First-principles data

SnTeS4 [P-1, no. 2], -1% biaxial strain in the (100) plane
functional: GW (G₀W₀@r2SCAN)
computed band gap Eg: 1.44 eV

CdBH5 [C2/c]
functional: HSE06
average electron effective mass: 0.60 m0

CoRh3Cu4Al8 [Imm2]
functional: r2SCAN
volume: 12.9 Å3/atom

SrMg5 [P6/mmm, no. 191]
functional: HSE12s
lowest optical phonon frequency at Γ (imaginary shown as negative): 69.55 cm^-1

Y4CdAuZn2 [Pmm2], +0.75% biaxial strain in the (100) plane
functional: SevenNet-0 (machine-learned potential)
strain-induced change in total energy: 0.620 meV atom⁻¹
mean in-plane stress σ∥ (positive = tensile): 0.548 GPa

CoIr3 [Pm-3m]
functional: PBEsol
elastic constant C44: 250.0 GPa
Poisson's ratio (Voigt–Reuss–Hill average): 0.255
longitudinal wave velocity of the polycrystalline aggregate: 5.662 km/s
polycrystalline transverse sound velocity: 3.245 km/s
Debye characteristic temperature from elastic data: 454.5 K

HfWO5 [Pm], +2% biaxial strain in the (001) plane, other dimensions held
functional: r2SCAN
average electron effective mass: 1.13 m0

ScCu5 [F-43m, no. 216]
functional: r2SCAN-L
volume: 13.5 Å3/atom

Zn2SnSSe2 [Imm2, no. 44]
functional: HSE06
computed band gap Eg: 0.00 eV

Ga2AlN2P [P3m1]
functional: r2SCAN+rVV10
remark: doubtful: it includes the strain energy of another functional's geometry
heat of formation: -0.63 eV/atom

CaTaNbIr3 [I4/mmm, no. 139]
functional: PET-OMat-S (machine-learned potential)
Voigt–Reuss–Hill shear modulus: 55.12 GPa
Hill-averaged Young's modulus: 146.2 GPa
elastic constant C11: 201.7 GPa
elastic constant C12: 89.65 GPa
elastic constant C13: 107.8 GPa
elastic constant C33: 260.6 GPa

CaHgAs [P63mc, no. 186], on the lattice of CaAuAs
functional: PBEsol
DOS near EF (about ±0.2 eV): 0.361 states/eV per atom

PbI2, sheet, +1% biaxial strain in its plane
functional: HSE06@PBE
E_vac − E_CBM: 3.77 eV

Na2MgBr2Cl2 [I4/mmm, no. 139]
functional: PET-MAD-S 1.6 (machine-learned potential)
volume: 26.1 Å3/atom

Ga2Al4P3As3 [Pm]
functional: MACE-MPA-0+D3(BJ) (machine-learned potential)
remark: without LO-TO splitting
highest Γ-point phonon frequency: 424 cm^-1

C4F12O5Sb2 [C2/c], at 4 GPa
functional: r2SCAN+D3(BJ)
a-axis length: 11.90 angstrom
unit-cell parameter b: 12.96 angstrom
lattice parameter c: 8.280 angstrom
ρ: 3.763 g/cm3
average nearest-neighbor distance: 1.517 angstrom
minimum first-shell coordination distance d_min of C: 1.252 angstrom

SrMgAg5 [I-4m2, no. 119], +1% biaxial strain in the (001) plane
functional: r2SCAN
lattice strain Δd/d0 of the (001) planes: -0.685 %

Nb2MoO8 [Cmm2, no. 35], +1% biaxial strain in the (001) plane
functional: HSE06
volume: 14.0 Å3/atom

Cd4Cu2S5O [C2/m, no. 12], on the lattice of Ca4Cu2S5O
functional: PBEsol
DOS near EF (about ±0.4 eV): 0.233 states/eV per atom

VNi2Al [P4/mmm, no. 123], -1% biaxial strain in the (001) plane
functional: r2SCAN
lowest optical phonon frequency at Γ (imaginary shown as negative): 167.1 cm^-1

AsAlNSb [P3m1, no. 156]
functional: BEEF-vdW
strong-absorption edge at α = 10 × 10⁴ cm⁻¹: 0.991 eV
reflectance (589 nm): 43.88 %
k (589 nm): 2.237
index of refraction at 193 nm: 1.167
k (193 nm): 2.200

CaAuBi [P63mc, no. 186], +1.5% biaxial strain in the (0001) plane
functional: PET-MAD-S 1.6 (machine-learned potential)
strain-induced change in total energy: 4.492 meV atom⁻¹
mean in-plane stress σ∥ (positive = tensile): 1.787 GPa

Ru2Ir9Co [P4/mmm], -2.4% biaxial strain in the (001) plane
functional: PBEsol
lattice strain Δd/d0 of the (001) planes: 1.970 %

CsPtO6I [P312, no. 149]
functional: WC
computed band gap Eg: 1.94 eV